Computed values

Pd$_3$S (Cmcm, orthorhombic) was studied in r²SCAN+rVV10, where its energy of formation equals -0.3 eV/atom. Co$_2$SrB$_2$ (I4/mmm, tetragonal) was studied in DFT-r2SCAN, where its volume equals 14 Å³/atom. Within DFT-r2SCAN, Y$_4$GeTe$_3$ (Cmmm, orthorhombic) is found to have an energy of formation of -1.5 eV/atom. Within DFT-HSE06, VK$_2$S$_2$F (P2/m, monoclinic) is found to have a calculated band gap of 2.0 eV. NbSe$_2$Br$_2$ (P-1, triclinic) was studied in AMSET without the carriers' screening of phonons (r²SCAN's bands fitted to HSE06's, with spin-orbit coupling), where its mobility of holes at 600 K by AMSET equals 3 cm²/(V s), its peak power factor with holes at 600 K by AMSET equals 3.7 μW/(cm K²), its Seebeck coefficient with 10¹⁹ holes per cm³ at 600 K by AMSET equals 505 μV/K, its peak figure of merit with holes at 600 K for an assumed lattice equals 0.21, its mobility of holes at 600 K by AMSET along the second-best axis equals 2 cm²/(V s) and its rate at which polar phonons scatter holes in the pure crystal at 600 K equals 213.6 per ps. La$_4$O$_4$Se$_2$S (Amm2, orthorhombic) was studied in DFT-r2SCAN, where its energy of formation equals -3.1 eV/atom. Within phonons alone in r²SCAN, at 300 K, Zr$_8$C$_3$O$_2$ (C2/m, monoclinic) is found to have a mean free path of electrons at 300 K in r2SCAN, with any correction for spin-orbit coupling of 2.8 nm and a phonon-limited resistivity at 300 K of 90.19 μΩ cm. NiTmGe (Pnma, orthorhombic) was studied in DFT-r2SCAN, where its phonon-limited resistivity at 300 K along the best direction in r2SCAN, with any correction for spin-orbit coupling equals 24.17 μΩ cm. Within DFT-HSE06, Ba2ZnTeO6 (R-3m) is found to have a calculated least direct gap of 3.89 eV. Within r²SCAN, for the best-conducting or the mean polarisation, CoMg$_3$Sc$_4$ (P4/mmm, tetragonal) (remark: above a zero of ε1 at 2.14 eV that is too damped to count) is found to have an energy of the lowest plasmon for the best-conducting or the mean polarisation of 12.44 eV. Ti8O2N3 (C2/m) was studied in DFT-r2SCAN, where its net moment equals 0.0 μB/atom. Within DFT-r2SCAN, the (101) face of NiMoB$_2$ (Pnma, orthorhombic) (spin-restricted) is found to have a work function of 4.6 eV. Within r²SCAN+U, Mg2Ni3O5 (Immm) is found to have a shear modulus of 119 GPa and a Young's modulus of 295 GPa. Within DFT-r2SCAN, Zn$_2$BaO$_3$ (Immm, orthorhombic) is found to have a density of 6.53 g/cm³ and an energy above competing phases of 25 meV/atom. Ga$_5$La$_3$O$_{12}$ (Ia-3d, cubic) (temperature: 300) was studied in Boltzmann equation in PET-MAD, on a structure that the potential relaxed and DFT didn't, where its share of the lattice thermal conductivity that is tunnelling between modes at 300 K by the Boltzmann equation in a learned potential equals 11.59 %, its share of the heat-carrying phonons' scattering that is by four-phonon collisions at 300 K by the Boltzmann equation in a learned potential equals 2.3 %, its free path beyond which half of the heat is carried at 300 K by the Boltzmann equation in a learned potential equals 206.4 nm, its lattice thermal conductivity along a at 300 K by the Boltzmann equation in a learned potential equals 6.83 W/(m K), its lattice thermal conductivity along b at 300 K by the Boltzmann equation in a learned potential equals 6.83 W/(m K) and its lattice thermal conductivity along c at 300 K by the Boltzmann equation in a learned potential equals 6.83 W/(m K). TiAg$_2$O$_3$ (C2/c, monoclinic) was studied in r²SCAN+rVV10, where its net moment equals 0.0 μB/atom.